Computed values

Formula & Space group & Functional & Computed smallest direct gap [eV] & Computed E$_g$ (with SOC) [eV] & Crystal density [g/cm³] & ΔE vs. competing phases [meV per atom] \\
\hline
Cd2SnSiAs4 & I-4 & HSE06+D3 & 1.11 & 1.03 & 5.57 & 3 \\